Computed values

ScAuSi (P-6m2), (11-20) surface, 4.2 Å film | DFT-r2SCAN | density of electronic states g(E) within roughly 0.2 eV on either side of the Fermi level 0.774 states/eV per atom
PdAg3 (I4/mmm) | DFT-r2SCAN | density of electronic states g(E) within roughly 0.2 eV on either side of the Fermi level 0.262 states/eV per atom | mean Fermi velocity ⟨v_F⟩ 11.08 10⁵ m/s
Ta2HfO6(10-10) surface (P-3m1), 9.4 Å thick film | RPBE | density of electronic states g(E) within roughly 0.2 eV on either side of the Fermi level 0.402 states/eV per atom
theta-TaN(11-20) surface (P-6m2), 13.2 Å thick film | DFT-r2SCAN | density of electronic states g(E) within roughly 0.2 eV on either side of the Fermi level 0.355 states/eV per atom
CoCu (R-3m), (11-20) surface, 7.5 Å film | DFT-PBE | density of electronic states g(E) within roughly 0.2 eV on either side of the Fermi level 1.049 states/eV per atom | electron spin polarization in an energy window around E_F -64.00 % | max. atomic spin moment m_s 1.841 Bohr magnetons
In(10-11) surface (R-3m), 8.6 Å thick film | DFT-r2SCAN | density of electronic states g(E) within roughly 0.2 eV on either side of the Fermi level 0.431 states/eV per atom
NiSi (Pmmn), (010) surface, 16.4 Å film | DFT-PBEsol | density of electronic states g(E) within roughly 0.2 eV on either side of the Fermi level 0.305 states/eV per atom
pyrite-type Bi2Pt(001) surface (Pa-3), 6.7 Å thick film | DFT-PBE (remark: doubtful) | density of electronic states g(E) within roughly 0.2 eV on either side of the Fermi level 0.303 states/eV per atom
NbVO4(100) surface (Imm2), 5.9 Å thick film | DFT-PBEsol | density of electronic states g(E) within roughly 0.2 eV on either side of the Fermi level 0.372 states/eV per atom | electron spin polarization in an energy window around E_F 90.91 % | max. atomic spin moment m_s 1.143 Bohr magnetons
TaGeSi (Fdd2) | DFT-PBE | density of electronic states g(E) within roughly 0.2 eV on either side of the Fermi level 0.345 states/eV per atom
V2MoRu (Fm-3m), (110) surface, 4.2 Å film | DFT-r2SCAN | density of electronic states g(E) within roughly 0.2 eV on either side of the Fermi level 0.991 states/eV per atom
V2Cl (C222), (001) surface, 17.2 Å film | DFT (LDA) | density of electronic states g(E) within roughly 0.2 eV on either side of the Fermi level 1.473 states/eV per atom